{"compound": "In8Au2Ir2Ca3Sr", "space_group": "Cm, monoclinic", "method": "r²SCAN+SOC", "remark": "doubtful: it includes the strain energy of another functional's geometry", "enthalpy of mixing ΔH_mix from the Amm2 end members Sr2IrAuIn4 and Ca2IrAuIn4 [meV atom⁻¹]": 0.048}